Simulation summary

intermetallic PdAuIn2, thin (110)-oriented layer, thickness ≈ 12 Å, Ag substituted for the outermost In
functional: HSE06
DOS within ~0.2 eV of EF: 0.244 states/eV per atom

Hf2ZrNbN4 in I-4m2, (100) surface, 9.0 Å film
functional: HSEsol
DOS within ~0.2 eV of EF: 0.238 states/eV per atom

titanium antimonide (Ti5Sb3) in I4/mcm, tetragonal, (101) surface, 9.6 Å thick layer
functional: HSE06
DOS within ~0.2 eV of EF: 0.498 states/eV per atom

C2Hf2NZr in P-3m1, trigonal
functional: PBEsol
DOS within ~0.2 eV of EF: 0.165 states/eV per atom
Voigt–Reuss–Hill shear modulus: 192.4 GPa
VRH Young's modulus: 460.6 GPa
elastic stiffness constant C11: 507.4 GPa
elastic stiffness constant C12: 124.6 GPa
elastic stiffness constant C13: 131.3 GPa

Ti2NbIn in P4/mmm, (110) surface, 7.1 Å film
functional: MS1
DOS within ~0.2 eV of EF: 1.236 states/eV per atom

intermetallic Au2Ga2Sn(0001) surface in P63/mmc, hexagonal, 12.8 Å thick layer
functional: HISS
remark: doubtful
DOS within ~0.2 eV of EF: 0.349 states/eV per atom

La2Pd2Au3 in C2/m, (001) surface, 6.7 Å film
functional: PBEsol
remark: doubtful
DOS within ~0.2 eV of EF: 0.813 states/eV per atom

D022 Ni3W
functional: HSE06
DOS within ~0.2 eV of EF: 0.512 states/eV per atom
⟨vF⟩: 4.147 10⁵ m/s